Simulation summary

r2SCAN+U predicts that monoclinic NiAuF₆ (nickel gold fluoride) in C2/c has an Au quadrupolar coupling magnitude of 378 MHz and a maximum gold nuclear quadrupole resonance (NQR) frequency of 189 MHz.
r2SCAN with HSE06 band edges predicts that Ho_Y in hexagonal yttrium oxide in P3̄m1 (defect formation energy minimized over growth conditions) (remark: further charges may be stable) has a formation energy (charge 0, Fermi level at VBM) of 0.22 eV.
DFT (r2SCAN) gives orthorhombic W₂Si (tungsten silicide) in Fddd a smallest principal Drude plasma energy ħω_p of 2.78 eV, a lowest-energy plasmon of 22.93 eV and a hyperbolic bandwidth of 0.00 eV.
DFT (r2SCAN) predicts that orthorhombic intermetallic Ti₄Mn₃Co in Pmmm has an average spin moment per Co atom including induced moments of 1.12 μB.